Calculated properties

monoclinic ordered MgMnS₁.₅Se₀.₅ in Cm, uniaxial strain ε = +1% along [001] by DFT-HSE06 -> calculated energy gap 3.06 eV
tetragonal La₃YIn₄ in P4/mmm, uniaxial strain ε = +4.5% along [100] by OFR2 -> calculated energy gap 0.00 eV
orthorhombic Au₂Cu in Fmmm, I4/mmm-type ordering by LAK -> calculated energy gap 0.00 eV
trigonal ordered Mg₀.₅Cd₀.₅S₀.₂₅Se₀.₇₅ in P3m1 by DFT-HSE06 -> calculated energy gap 2.30 eV
rhombohedral Sc₂InO in R3̄m, P = 4.5 GPa by DFT-r2SCAN -> calculated energy gap 0.00 eV
tetragonal CoInSn in P4mm, P = 4 GPa by LAK -> calculated energy gap 0.00 eV
β-Zn₂V₂O₇ in C2/m, strained +1.8% in shear between [010] and [100] by GLLB-SC -> calculated energy gap 3.91 eV
C2N2S in Pbca, +2% biaxial strain in the (100) plane by GW (G0W0@PBE) -> calculated energy gap 6.88 eV
Cs4MgCdSn2 in C2/m, C2/m order with 100% unlike pairs by DFT-r2SCAN -> calculated energy gap 0.46 eV
orthorhombic ZrO₂ in Pnma, P = 3 GPa by HSE06@PBE -> calculated energy gap 6.23 eV; vs measured: ZrO2 (phase not stated) at ambient pressure: band gap = 5.8 eV (indirect)
tetragonal ordered Ba₂.₅Sr₀.₅LaCd₄ in I4/mmm, keeping the Ba₅SrLa₂In₈ lattice by DFT-PBEsol -> calculated energy gap 0.00 eV
PbTe in Pm-3m by BEEF-vdW -> calculated energy gap 0.00 eV; vs measured: PbTe (face-centred cubic): band gap = 0.29 eV
tetragonal LiReO₄ in I4₁cd by DFT-HSE06 -> calculated energy gap 5.99 eV
monoclinic I₂Br in C2 by GW (G0W0@HSE06) (remark: doubtful: the step to a band edge, which was taken from another method's bands, may not hold here) -> calculated energy gap 2.89 eV
YFeGa in P4/nmm by WC -> calculated energy gap 0.00 eV
Ti3Nb in Pmmn by DFT-r2SCAN -> calculated energy gap 0.00 eV; vs measured: Ti3Nb (phase not stated): band gap = 0 eV (a metal, no gap)